Simulation summary

formula  space group  method  density of states N(E) averaged over approximately EF ± 0.2 eV [states/eV per atom]  spin polarization ratio near the Fermi energy [%]  maximum site-projected spin moment [μB]
V₂Fe₃Al  P4/mmm  r2SCAN meta-GGA  0.584  66.31  1.849